DFT results

AuZrN2 (P63/mmc) (element: Zr) was studied in r2SCAN, where its mean Zr 3d5/2 core-level shift due to screening equals 0.96 eV.